With r²SCAN, we obtain for NbRh in contact with Cd<sub>2</sub>SeTe(001) an interface energy E<sub>int</sub> of 0.75 J m⁻².
Calculations on AgInO<sub>2</sub>(01-12) [R-3m] contacted by LaPd<sub>3</sub>(100) [Pm-3m] with r²SCAN+rVV10 with HSE06 band edges (remark: this method failed a lab check: a barrier's change between two metals on one substrate) yield a barrier height Φ<sub>Bn</sub> of -0.39 eV and a barrier height Φ<sub>Bp</sub> of 2.01 eV.
With HSE06 + SOC, we obtain for the Ga0.875Al0.125P/Ga0.125Al0.875P heterojunction, coherently strained to (001)-oriented Ga0.875Al0.125P a ΔE<sub>c</sub> (second layer relative to the first layer) of -0.471 eV, a ΔE<sub>v</sub> (first layer relative to the second layer) of 0.442 eV, a calculated band gap E<sub>g</sub> of the first layer of 2.239 eV and a calculated band gap E<sub>g</sub> of the second layer of 2.210 eV.
Calculations on C2/m Ga4GeO8(001) on P41212 TeO2(100) with r²SCAN+rVV10 yield a work of interfacial separation of 0.29 J m⁻², a shortest distance across the interface of 2.56 Å and an interfacial dipole energy of 0.00 eV.